Simulation summary

Task: estimate the DFT-HSE06 result for CdMgB₄C₄ in P2/m (remark: doubtful: it includes the strain energy of another functional's geometry).
Answer: energy of mixing from MgB2C2 and CdB2C2 in the Pnnm structure 6.690 meV/atom